Simulation summary

Fe8Al [I4/mmm] was studied in r2SCAN meta-GGA, where its formation energy equals -0.07 eV per atom. LiCuO2 [C2/m] was studied in r²SCAN+U+rVV10, where its bulk modulus B_0 equals 97 GPa.